Rh [Fm-3m], cleavage through a sheet of interstitial B in the (111) plane, 4.0 B per nm² or 1 per 4 primitive cells of the plane, neutral cell, cut between atomic planes 2.19 Å apart / r²SCAN (remark: not checked against measurements; r2SCAN probably overstates the clean faces' magnetism) / E_seg per B atom (bulk → relaxed cleavage surface, negative values weaken cohesion): -0.15 eV / relaxed (W_sep − W_sep,pure)/W_sep,pure: -2.2 % / Griffith work of fracture after relaxation (both fracture surfaces together): 4.44 J/m^2